Computed values

formula & symmetry & system & expt. & method & remark & result \\
\hline
Th₃ScAs₄ & Pm3̄m & - & - & DFT-r2SCAN & - & volume 26.1 Å³/atom \\
ilmenite cadmium metastannate & - & (0001) slab, 20.0 Å thick film & - & DFT-PBE & doubtful: it includes the strain energy of another functional's geometry & surface energy 0.48 J/m2 \\
ordered TiSi₀.₅Ge₀.₅ & P6̄m2 & neutral Ge vacancy, supercell size: 36 atoms & - & BLYP & - & density of states within about 0.4 eV of the Fermi level 0.628 states/eV per atom \\
CaMg2 & P63/mmc & neutral Mg-on-Ca antisite, 36-atom cell, Mg-rich & - & DFT-r2SCAN & - & formation energy 0.24 eV \\
Ba2IrO4 & I4/mmm & neutral Ba interstitial, 35-atom cell, from the pure elements & - & DFT-PBE & doubtful: it includes the strain energy of another functional's geometry & formation energy 4.18 eV \\
ordered In₀.₄Al₀.₆Sb & Cm & - & - & DFT-PBE & - & lattice constant a 7.816 Å; lattice constant b 4.515 Å; lattice constant c 18.61 Å \\
HfTiS4 & P-3m1 & neutral Hf interstitial, 24-atom cell, from the pure elements & - & SevenNet-0+D3(BJ) (machine-learned potential) & - & formation energy -3.30 eV \\
AuAg & R3̄m & - & Ag0.5Au0.5 (alloy, Fm-3m): formation enthalpy = -0.0412 eV/atom (solid solution) & DFT-PBEsol & doubtful: it includes the strain energy of another functional's geometry & formation energy -0.02 eV/atom \\
SnCrTe₃ & - & 2D sheet & - & DFT-PBE & - & ionization energy 4.91 eV \\
Zr3RuW2Si3 & Amm2 & - & - & DFT-PBE & - & volume 16.6 Å³/atom \\
In₂ScAlO₆ & Cm & - & - & DFT-r2SCAN & doubtful: it includes the strain energy of another functional's geometry & energy of mixing from InScO3 and InAlO3 in the C2/m structure 37.96 meV/atom \\
rock-salt lanthanum monoantimonide & Fm3̄m & neutral Sb vacancy, supercell size: 32 atoms & - & DFT (LDA) & - & density of states within about 0.4 eV of the Fermi level 0.321 states/eV per atom \\
ordered AlP₀.₅As₀.₂₅Sb₀.₂₅ & R3m & Se incorporated on the Sb sublattice, substitution level 1/4 & - & DFT-PBE & doubtful & net spin moment of the cell 0.194 μB; largest spin moment on one atom 0.015 μB \\
Zn₂Al₅ & C2/m & (001) slab, 8.3 Å thick film & - & MACE-MPA-0 (machine-learned potential) & - & surface energy 0.89 J/m2 \\
TiTaCoAl₃ & Amm2 & - & - & DFT-PBEsol & - & lattice constant a 3.960 Å; lattice constant b 3.762 Å; lattice constant c 11.78 Å; density 6.980 g/cm³; mean distance to the nearest neighbour 2.666 Å; shortest distance between two atoms 2.645 Å \\
ordered SnS₁.₅Se₀.₅ & Pmn2₁ & 2D sheet, 2L & - & DFT (LDA) & - & cleavage energy 0.28 J/m2 \\
Cd3Zn2S2Se3 & Cm & (010) surface, 4.2 Å film & - & DFT-PBE & - & mean distance to the nearest neighbour 2.391 Å; distance between the film's outermost nuclei 3.251 Å; shortest distance between two atoms 2.296 Å \\
Nb & Im-3m & neutral Nb vacancy, 32-atom cell, from the pure elements & Nb (Im-3m): vacancy formation energy = 2.6 eV (monovacancy formation enthalpy, positron annihilation) & DFT-PBE & - & formation energy 2.54 eV \\
fcc nickel & - & (111) slab, 7.9 Å thick film & - & DFT (LDA) & - & mean distance to the nearest neighbour 2.403 Å; distance between the film's outermost nuclei 5.880 Å; shortest distance between two atoms 2.403 Å \\
GaAl₂P₃ & P1 & Ge incorporated on the Al sublattice (site 2 of 4), substitution level 1/8 & - & DFT-PBE & - & lattice constant a 3.907 Å; lattice constant b 6.380 Å; lattice constant c 10.29 Å; mean distance from the doped site to its 4 nearest neighbours 2.440 Å; change in volume per atom 0.592 % \\
BiSbTe₃ & R3m & 2D sheet, 1 ML & - & r²SCAN+rVV10 & doubtful & ionization energy 5.31 eV \\
Ti₂CoNi₃Si₆ & Amm2 & neutral Ni vacancy (site 1 of 2), 24 atoms per supercell, pure elements as reference & - & PET-OMat-S (machine-learned potential) & - & formation energy 2.08 eV \\
Pb₃SSe₂ & Immm & (010) slab, 12.1 Å thick film & - & DFT-r2SCAN & - & electron affinity 3.15 eV \\
rock-salt hafnium(III) nitride & - & neutral Hf vacancy, 32-atom host supercell, N-rich regime & - & DFT-PBE & - & formation energy -1.67 eV \\
GaAl₂Sb₃ & P3m1 & (112̄0) slab, 6.5 Å thick film & - & DFT-r2SCAN & - & ionization energy 5.04 eV \\
fcc copper & - & (111) slab, 10.3 Å thick film & - & DFT-PBEsol & - & mean distance to the nearest neighbour 2.507 Å; distance between the film's outermost nuclei 8.175 Å; shortest distance between two atoms 2.506 Å \\
Sn2SiGe3 & P3m1 & (11-20) surface, 8.4 Å film, hydrogen-capped & - & rev-vdW-DF2 & - & calculated band gap 0.97 eV \\
GeSe & - & sheet & - & DFT-r2SCAN & - & mean electron effective mass 0.18 m_e \\
ordered In₀.₆Ga₀.₄P₀.₈As₀.₂ & R3m & (112̄0) slab, 4.1 Å thick film & - & DFT-PBE & - & surface energy 0.41 J/m2 \\
SnGe2O6 & C2/c & Bi substituting for Sn, 1 in 4 & - & DFT-r2SCAN & - & substitution energy 2.82 eV \\
ordered Hf₀.₅Ti₀.₅VO₄ & Cm & - & - & DFT-PBE & - & largest spin moment on one atom 1.038 μB \\
NaYC₂O₆ & C2 & - & - & DFT-PBE & - & lattice constant a 6.995 Å; lattice constant b 5.100 Å; lattice constant c 7.516 Å \\